Computed values

Al/Zr-doped HfO2 glass (13 cation % Al and 11 cation % Zr); r²SCAN with HSE06's shift (remark: a learned potential made the glass); theoretical Tauc gap: 5.407 eV; refractive index at 633 nm: 2.077
amorphous Zn42Ge25In17Al16 oxide; r²SCAN+rVV10 (remark: a learned potential made the glass); harmonic heat capacity (500 K): 0.579 J/(g K); harmonic heat capacity (600 K): 0.599 J/(g K)
germanium-selenium-sulfur glass (44 at.% Ge, 36 at.% Se and 20 at.% S); r²SCAN with HSE06's shift (remark: a learned potential made the glass); refractive index at 1550 nm: 2.871
Sn18.2In8.2Hf6.1Zn3.2O64.2 glass; r²SCAN+rVV10 (remark: a learned potential made the glass); Cahill-Pohl minimum thermal conductivity at 300 K: 0.92 W/(m K); Cahill-Pohl minimum thermal conductivity at high temperature: 1.0 W/(m K); longitudinal speed of sound: 4.99 km/s; transverse speed of sound: 2.55 km/s
Al28.6Te9.5O61.9 glass; r²SCAN+rVV10 (remark: a learned potential made the glass); density: 4.01 g/cm³
amorphous Zn71Sn29 oxide; r²SCAN+rVV10 (remark: a learned potential made the glass); harmonic heat capacity (100 K): 0.204 J/(g K); harmonic heat capacity (150 K): 0.293 J/(g K); harmonic heat capacity (200 K): 0.360 J/(g K); harmonic heat capacity (250 K): 0.409 J/(g K); harmonic heat capacity (300 K): 0.444 J/(g K); harmonic heat capacity (400 K): 0.488 J/(g K)
B7N3 glass (3.190 g/cm3); r²SCAN+rVV10 (remark: a learned potential made the glass; the glass is under strong stress; this method failed its lab check; its conductivities tend to be low); Allen-Feldman thermal conductivity at 300 K: 2.26 W/(m K); thermal diffusivity at 300 K: 0.859 mm²/s
Hf27.5Y11.8O36.4N24.3 glass; r²SCAN+rVV10 (remark: a learned potential made the glass); harmonic heat capacity (100 K): 0.124 J/(g K); harmonic heat capacity (150 K): 0.180 J/(g K); harmonic heat capacity (200 K): 0.224 J/(g K); harmonic heat capacity (250 K): 0.256 J/(g K); harmonic heat capacity (300 K): 0.280 J/(g K); harmonic heat capacity (400 K): 0.309 J/(g K)